First-principles data

DFT (r2SCAN) gives VAg2AsO6 (P-1) a magnetization M of 0.00 Bohr magnetons per atom.